Simulation summary

an excess Ag atom in non-crystalline As2Se3 (total charge +1, sample mean over the set of cells) was studied in r²SCAN (remark: a learned potential made the glass), where its Bader charge of Ag at the migration saddle point equals 0.38 e, its net spin moment at the transition state of migration equals 0 μB, its nearest-neighbor distance of Ag at the transition state of migration equals 2.54 Å and its glass strain energy at the top of the migration barrier equals 0.38 eV.
Ag diffusing by the vacancy mechanism in tantalum disilicide (P6_222) (occupying the Ta lattice site, associated with a missing Ta atom) was studied in r²SCAN, where its QTAIM (Bader) net atomic charge of Ag at the saddle point equals -0.23 e, its m_Ag at the TS equals 0.0 μB, its saddle-point relaxation volume equals 8.1 Å³, its d_min(Ag-Si) at the TS equals 2.58 Å and its d_min(Ag-Ta) at the TS equals 3.03 Å.
Within r²SCAN, amorphous TiSi with one Ti atom replaced by Ag (averaged over sites) (remark: a learned potential made the glass) is found to have a net Bader charge of Ag of -0.39 e, a volume of the Bader basin of Ag of 18.1 Å³, a local moment on the Ag atom of 0.0 μB and a distance from Ag to its nearest neighbor of 2.55 Å.
Within r2SCAN+rVV10, Ag adatom on a free-standing GaSe monolayer containing a single top-layer Se vacancy (at its adsorption site for approach from above) is found to have a net Bader charge of Ag of -0.21 e, a Hirshfeld spin moment of Ag of 0.20 μB, a total spin magnetic moment of 1 μB and a shortest Ag–Ga distance d_min of 2.51 Å.
Ag substituting for W at the (112) coherent twin boundary in tungsten (Im-3m) was studied in r²SCAN, where its silver Bader net charge at the nearest site to the fault plane equals -0.51 e, its d_NN(Ag), site closest to fault plane equals 2.772 Å, its Q_Bader(Ag), far from the fault equals -0.50 e, its nearest-neighbor distance of Ag far from the fault equals 2.79 Å and its relaxation volume far from the fault equals 1.0 Å³.
Ag single atom + V_Se(top) + V_Se(bottom), nearest pair, in free-standing 1T-HfSe2 monolayer (at its final position after adsorption) was studied in r2SCAN+rVV10, where its net Bader charge of Ag equals -0.48 e and its shortest Ag–Hf distance d_min equals 2.87 Å.
Ag diffusing by the vacancy mechanism in copper (Fm-3m) (occupying the Cu lattice site, associated with a missing Cu atom) was studied in r²SCAN, where its QTAIM (Bader) net atomic charge of Ag at the saddle point equals -0.14 e, its m_Ag at the TS equals 0.0 μB, its saddle-point relaxation volume equals 3.9 Å³ and its d_min(Ag-Cu) at the TS equals 2.54 Å.
Within r2SCAN+rVV10, one Ag atom on free-standing monolayer 1H-MoS2 with O in place of one S of the upper face (where it lands from below) is found to have a net Bader charge of Ag of 0.29 e, a Hirshfeld spin moment of Ag of 0.42 μB, a total spin magnetic moment of 1 μB and a shortest Ag–S distance d_min of 2.69 Å.
Within r²SCAN, an excess Ag atom in non-crystalline Na2Si2O5 (q = +2, ensemble mean over amorphous models, lowest-energy site in each) (remark: a learned potential made the glass) is found to have a net Bader charge of Ag of 0.97 e and a total spin magnetic moment of 1 μB.
Within r²SCAN, Ag migration by the vacancy mechanism in Ti2AlC (P63/mmc) (on Al's site, paired with a vacancy of Al) is found to have a net atomic charge of Ag from Bader analysis, lowest-energy state of -1.37 e, a magnetic moment of the silver atom in the minimum-energy configuration of 0.0 μB, a ΔV_rel (ground state) of 1.8 Å³, a closest Ag-Ti contact in the lowest-energy structure of 2.88 Å and a closest Ag-Al contact in the lowest-energy structure of 3.00 Å.
Within r²SCAN, substitutional Ag in tantalum (Im-3m) is found to have an Ag Bader charge of -1.04 e, an atomic magnetic moment of silver of 0.0 μB, a relaxation volume of -1.4 Å³ and a closest Ag-Ta contact of 2.91 Å.
an excess Ag atom in non-crystalline MoN (optimized from starting points in the largest free-volume pockets, avg. over sites) was studied in r²SCAN (remark: a learned potential made the glass), where its electrons lost by Ag at the lowest-barrier hop's transition state (Bader analysis) equals 0.29 e, its Bader volume of Ag at the saddle point of the lowest-barrier hop equals 16.0 Å³, its local moment on the Ag atom at the top of the lowest migration barrier equals 0.0 μB and its closest-atom distance from Ag at the transition state of the lowest-barrier diffusion hop equals 2.18 Å.